DFT results

| Crystal | Space group | System | Functional | Remark | Result |
|---|---|---|---|---|---|
| Zr3RuAl3Ge2 | P31m | Si substituting for Ge, 1 in 6 | LDA (VWN) | - | DOS near E_F (about ±0.4 eV) 0.550 states/eV per atom |
| orthorhombic Cd2MgS2Se | Imm2 | (100) face, 8.3 Å thick film | PBEsol+D3 | - | ionisation energy 6.15 eV |
| rhombohedral Tl2ScKI6 | R3 | neutral Tl self-interstitial, cell size N_atoms = 30 | r²SCAN+D3(BJ)-ATM | - | theoretical largest E_g near the Fermi energy 2.547 eV; theoretical HOMO-LUMO energy gap ΔE_HL 0.000 eV |
| triclinic Ge6STe5 | P1 | neutral antisite Te on the Ge sublattice (site 5 of 6), 24 atoms per supercell, pure elements as reference | rev-vdW-DF2 | doubtful: it includes the strain energy of another functional's geometry | formation energy 1.26 eV |
| SrPbZr3O8 | Cm | - | vdW-DF3-opt1 | doubtful | harmonic average of the effective mass of holes over crystal directions 1.356 m0 |
| cubic NiCo4Nb | F-43m | neutral antisite Nb on the Ni sublattice, cell size N_atoms = 24 | DFT-PBEsol | doubtful | total spin magnetic moment of the cell 10.14 μB |
| orthorhombic GaCu2AgS4 | Pmn21 | (110) face, 9.7 Å thick film | GAM | doubtful: it includes the strain energy of another functional's geometry | surface formation energy 0.23 J m⁻² |
| PdAuSn4 | P4/mmm | Cd substituting for Sn, 6.25% Cd | r²SCAN+SOC | - | DOS near E_F (about ±0.4 eV) 0.380 states/eV per atom |
| tetragonal RhRu3Y4 | P4/mmm | Ag-on-Ru substitution (site 2 of 3), substituted fraction x = 1/12 | DFT (r2SCAN) | - | DOS near E_F (about ±0.4 eV) 0.568 states/eV per atom |
| cubic CoIrGe2 | Fm-3m | (110) face, 8.5 Å thick film | DFT (LDA) | - | electron work function 4.99 eV |
| monoclinic Zn2CdSe3 | Cc | (010) face, 18.4 Å thick film | HISS | - | ionisation energy 6.55 eV |
| hexagonal Al3ZnMg3Ge2 | P-62m | - | DFT (r2SCAN) | - | unit-cell edge length a 6.726 Å; length of lattice vector c 4.101 Å; crystallographic density D_x 3.767 g cm⁻³; avg. NN distance r_NN 2.650 Å; smallest interatomic separation 2.593 Å |
| monoclinic Cu2Ag | Cm | neutral vacant Ag site (site 1 of 3), supercell size: 36 atoms, chemical potential limit: Cu-rich | DFT-PBEsol | - | formation energy 1.19 eV |
| YNiAl3 | Pnma | - | PET-OMat-S (machine-learned potential) | - | mean atomic volume 17.6 Å3/atom |
| cubic Y4CaSrO8 | F-43m | - | DFT (LDA) | - | heat of formation -3.71 eV/atom |
| SnSi6C | Cm | - | rev-vdW-DF2 | doubtful: it includes the strain energy of another functional's geometry | heat of formation 0.21 eV/atom |
| monoclinic Al3Ga2O8 | C2/m | - | DFT-PBEsol | - | heat of formation -2.44 eV/atom |
| Ni3C | R-3c | F substituting for C, 1 in 8 | PET-MAD-S 1.6 (machine-learned potential) | - | energy of substitution 0.30 eV |
| hexagonal perovskite CoRbCl3 | - | (11-20) face, 10.4 Å thick film | DFT-PBEsol | - | DOS near E_F (about ±0.2 eV) 0.865 states/eV per atom; spin polarisation near the Fermi level -97.24 %; maximum site-projected spin moment 2.481 μB |
| rhombohedral Ga6Y2La | R-3m | - | SCAN | - | theoretical band gap E_g 0.00 eV |
| tetragonal Mg5S4Te | I4/m | - | PET-OMAD-S (machine-learned potential) | - | heat of formation -1.31 eV/atom |
| Y4Pd3Ge | Pmm2 | neutral H interstitial, 32-atom cell | DFT (r2SCAN) | - | DOS near E_F (about ±0.4 eV) 0.605 states/eV per atom |
| BaAgSi | P63/mmc | (11-20) surface, 6.6 Å film | MS0 | - | electron work function 2.86 eV |
| chalcopyrite-type ZnSiP2 | - | Na-on-Zn substitution, substituted fraction x = 1/8 | GAM | - | total spin magnetic moment of the cell 0.999 μB; maximum site-projected spin moment 0.101 μB |
| rhombohedral Hg4CdSe2Te3 | R3m | (11-20) face, 9.0 Å thick film | TASK | doubtful: the cells may differ in a second way, such as a distortion that only some of them made, so their differences needn't come from the stated change | ionisation energy 5.33 eV |
| trigonal Pd2ZrO6 | P-31m | - | HISS | - | theoretical smallest valence-to-conduction band gap at the same k-point 3.825 eV |
| orthorhombic Hf2N2Se | Immm | (100) face, 3.6 Å thick film | DFT (r2SCAN) | - | surface formation energy 1.26 J m⁻² |
| triclinic Pt2NiCoSe8 | P1 | - | PET-OMat-S (machine-learned potential) | doubtful: it includes the strain energy of another functional's geometry | formation energy referenced to the P1 phases of CoPtSe4 and NiPtSe4 -4.104 meV/atom |
| tetragonal AuBa2Sb | P4/mmm | La-on-Ba substitution, substituted fraction x = 1/16 | DFT (r2SCAN) | - | unit-cell edge length a 5.750 Å; length of lattice vector c 4.245 Å; average bond length at the dopant site (8 nearest neighbors) 3.320 Å; volume change per atom -1.006 % |
| trigonal Al6Cu2CoRh | P3m1 | (11-20) face, 6.1 Å thick film | DFT-PBEsol | - | theoretical band gap E_g 0.00 eV |
| MgPtAs | F-43m | (110) surface, 12.8 Å film | PET-OMat-S (machine-learned potential) | - | surface formation energy 0.79 J m⁻² |
| InNb2Ti2 | - | (010) film, slab thickness of about 11 Å, surface indexed in the ordered cell | DFT (r2SCAN) | - | DOS near E_F (about ±0.2 eV) 1.229 states/eV per atom |